DFT results

tetragonal MnCo₃Ga₄ in I4/mmm; r2SCAN; volume 12.3 Å³/atom
tetragonal MnFeCo₆ in P4/mmm; PBEsol; phonon-limited resistivity at 300 K along the best direction 6.21 μΩ cm; mean spin polarisation of a current that phonons alone scatter 91 %; size of the mean spin polarisation of a current that phonons alone scatter 91 %; largest spin polarisation along any direction of a current that phonons alone scatter 91 %